DFT results

Calculations on SiH2I2 adsorbed on Si(100)-(2×1), with one NH2 and one H on each dimer, and every NH2 on the same side of the row (coverage 0.85 per nm², intact) with r²SCAN+rVV10 (remark: at best metastable, as a reacted form is lower in r2SCAN+rVV10) yield a d_min(Si_ads-N_surf) of 2.06 angstrom, a d_min(H···I) for N-H···I hydrogen bonds donated by the surface of 2.84 angstrom, a largest adsorption-induced change in I-Si bond length of 0.205 angstrom and a largest adsorption-induced change in Si-H bond length of 0.008 angstrom.